{"formula": "Nb14MoRh", "sg": "P4/mmm", "xc": "r²SCAN", "L* (CIELAB colour)": 83, "a* value": 1, "CIE b*": 3, "C*": 3}
{"formula": "Ga4Pt2Sc3", "sg": "C2/m", "xc": "r²SCAN", "L* (CIELAB colour)": 77, "a* value": 0.00, "CIE b*": 4, "C*": 4}